Computed values

Calculations on tricarbonyl(trimethylenemethane)ruthenium adsorbed on a full inhibitor layer of CF3C2H4SH (bound by CF3C2H4SH → C3H4SF3* + ½ H2; 5.7 per nm²), less one molecule per cell, on bare ruthenium(0001) (1.57 nm² supercell) with r2SCAN+rVV10 (remark: the reference layer relaxed to a lower form) yield a nearest-neighbour distance from the molecule's O to inhibitor C of 2.88 angstrom and a Q_Bader(adsorbate) of 0.02 e. Calculations on dicarbonyl(methylcyclopentadienyl)(nitrosyl)molybdenum adsorbed on a full inhibitor layer of acetic acid (bound by AcOH + OH* → C2H3O2* + H2O; 3.4 per nm²), less one molecule per cell, on a-SiO2 (4.1 OH/nm²) (1.45 nm² supercell) with r2SCAN+rVV10 (remark: one patch of a glass that a learned potential made; the slab has a lower form) yield a nearest-neighbour distance from the molecule's O to inhibitor C of 2.76 angstrom, a z-position of the precursor Mo relative to the top heavy atom of the undisturbed layer of -0.1 angstrom and a Q_Bader(adsorbate) of 0.01 e.